First-principles data

## AsOF in Cc, (100)-plane biaxial strain: +2%
PBEsol+D3(BJ) results
electron band mass: 0.87 mₑ

## Cu₃P in Pm-3m
WC results
electron band mass: 0.28 mₑ

## RbZn₄P₃ in R-3m
r2SCAN results
electron band mass: 0.30 mₑ

## YRhZn4 in F-43m
r2SCAN results
electron band mass: 0.75 mₑ